formula & space group & system & method & remark & result \\
\hline
hydroxyl-bearing (111) face of In2O3 (bixbyite structure) with 3.4 OH per nm² in bridging sites & - & band of the antisymmetric Hf-Cl stretch of Cl bonded to Hf (mixed with the skeletal bend at In bonded to six O; antisymmetric In-O stretch of OH bonded to three In; the lower in wavenumber of 2 such; one mode per cell) at the reacting site after the step O-H* + HfCl4 → O-HfCl3* + HCl, 1.8 nm² supercell & r2SCAN+rVV10 & the product may have lower forms; less sure, as it couples to atoms that were held & share of the assigned vibration in the band 48 % \\
reaction Cu(acac)2* → Cu(acac)* + acac* on Al-terminated θ-CuAl2(001) & - & acac: acetylacetonate & rev-vdW-DF2 & this method missed its lab check; a bond is so stretched that an adsorbate may be little more than its pieces; the saddle has no imaginary mode on a rigid slab; the surface itself rearranges; it probably has a faster way to split & forward barrier Ea,fwd, referenced to the adsorbed reactant 0.23 eV \\
one H2 molecule on free-standing monolayer 1H-WS2 with one S vacancy in the upper face & - & - & HSE06-D3(BJ) on r2SCAN+rVV10 geometries & r2SCAN+rVV10 missed its lab check on the few such cases measured; one such state, which may not be the lowest & energy relative to the free gas (dissociated and chemisorbed) -0.57 eV \\
m-hafnium(IV) oxide & - & In_Hf defect, spin magnetic moments of 1 and 0 μB in charge states 0 and -1, respectively & HISS & the same atoms are lower as another defect; the host also self-traps holes; such values missed their lab check & vertical optical ionization energy, hole to the valence band, initial charge state 0 2.64 eV \\
Cl substituting for Mo at the coincidence interface of tetragonal MoSi2(110) with Si-terminated 3C-SiC(111) & - & one solute atom per 0.71 nm², with SiC strained -2% and -2.3% to fit a 4:9 surface-cell match at 0.1° rotation & r2SCAN meta-GGA & this method missed its lab check; an idealized interface, with no sites tried inside the SiC; includes a transfer of charge that parted faces wouldn't have & Rice-Wang ΔW_sep per solute, solute retained on the cleaved SiC surface (< 0 embrittling) -3.97 eV; change in work of separation per unit area, solute on the SiC fracture surface -0.90 J/m^2 \\
nickel monoaluminide & Pm-3m & vacancy-mediated migration of tungsten, substituting for Ni, as a complex with a vacant Ni site & RPBE on r2SCAN geometries & the same calculation in r2SCAN missed its lab check; an upper bound & activation energy for diffusion with a frozen-in vacancy concentration 2.43 eV \\
reaction SiH3N(C(CH3)(NCH3))(CH3)* → Me-amd* + SiH3* on Sc/Si-terminated ScSi(010) (axes c < a < b) & - & Me-amd: N,N'-dimethylacetamidinate & harmonic transition-state theory on optB88-vdW//rev-vdW-DF2 & the same calculation in rev-vdW-DF2 missed its lab check on barriers; the program warned about an electronic state; it probably has a faster way to split & log10(k_rev/s⁻¹) at 300 °C, per site at unit coverages 1.7 \\
cleavage of the Si–N bond of Si(NH2)2-NH in cyclic Si(NH2)2NH(SiH2NH)2, a cluster model for silicon nitride, by aqueous HF2⁻ & - & 3 additional explicit H₂O, etchant at 1 mol L⁻¹, associative reaction path & LC-ωPBE-D3(BJ)/SMD//B3LYP-D4 & this method missed its lab check; in ωB97M-V/SMD it lies below a neighboring minimum, so is no barrier from that side & relative free energy of the second transition structure (H transfer) at 25 °C, with the sum of the isolated reactants set to zero 36.6 kJ/mol; ΔG‡ for H transfer via TS3 measured from the separated reactants at 25 °C 38.7 kJ/mol \\